PBEsol gives a neutral vacant magnesium site in Sr2MgS3 [No. 164] (vs. pure elements, 24 atoms/cell) (remark: doubtful) an E_f of 5.84 eV.
MACE-MPA-0 (machine-learned potential) gives a neutral O vacancy (site 2 of 8) in Mg3Ga2SnO8 [Cm] (28-atom cell, from the pure elements) an E_f of 4.90 eV.
PBEsol gives a neutral oxygen interstitial defect in Ca2Ir3PdGe4 [No. 115] (vs. pure elements, 30 atoms/cell) an E_f of -1.94 eV.
MACE-MPA-0 (machine-learned potential) predicts that a neutral Y-on-Sc antisite in YScO2 [R-3m] (28-atom cell, from the pure elements) has an E_f of -0.01 eV.
r²SCAN+SOC predicts that neutral zirconium on the hafnium site in HfZr3 [No. 25] (32-atom supercell, Hf-rich conditions) (remark: doubtful: it includes the strain energy of another functional's geometry) has an E_f of -0.01 eV.
mBEEF gives a neutral vacant silver site in CaYAgS3 [No. 11] (vs. pure elements, 24 atoms/cell) (remark: doubtful: it includes the strain energy of another functional's geometry) an E_f of 0.61 eV.
SevenNet-l3i5 (machine-learned potential) gives neutral mercury on the sulfur site (next to 4 Zn) in HgZn4S5 [No. 82] (vs. pure elements, 30 atoms/cell) an E_f of 3.09 eV.
r²SCAN+SOC predicts that a neutral copper interstitial defect in Mg2Pb2S3Se [No. 6] (vs. pure elements, 32 atoms/cell) (remark: doubtful: it includes the strain energy of another functional's geometry) has an E_f of 1.70 eV.
r²SCAN-L predicts that neutral arsenic on the rhodium site in ZrRhAs [No. 216] (vs. pure elements, 24 atoms/cell) has an E_f of 4.12 eV.
r²SCAN predicts that a neutral vacant iodine site in Ba2H3I [No. 164] (vs. pure elements, 24 atoms/cell) has an E_f of 4.06 eV.
BEEF-vdW gives a neutral vacant nickel site (next to 2 Ge and 10 Ni) in Ni8Ge [No. 139] (27-atom supercell, Ge-rich conditions) (remark: doubtful: it includes the strain energy of another functional's geometry) an E_f of 0.82 eV.
SevenNet-l3i5 (machine-learned potential) gives neutral aluminum on the boron site in GaAlBN3 [No. 9] (vs. pure elements, 36 atoms/cell) an E_f of -0.82 eV.
r²SCAN predicts that a neutral Mg vacancy (next to 4 Ag and 4 Mg) in Mg2LaAg [F-43m] (64-atom cell, from the pure elements) has an E_f of 1.67 eV.
PBEsol predicts that a neutral Se-on-Pd antisite in K2PdSe2 [Immm] (35-atom cell, from the pure elements) (remark: doubtful: it relaxed to a cell whose proportions differ from the given one's by over 8%) has an E_f of 0.54 eV.
r²SCAN predicts that a neutral Pt vacancy in FeCo3Pt4 [I4/mmm] (32-atom cell, from the pure elements) has an E_f of 2.22 eV.
r²SCAN-L gives neutral magnesium on the zirconium site in Mg3Zr [No. 123] (32-atom supercell, Zr-rich conditions) (remark: doubtful: it includes the strain energy of another functional's geometry) an E_f of 0.24 eV.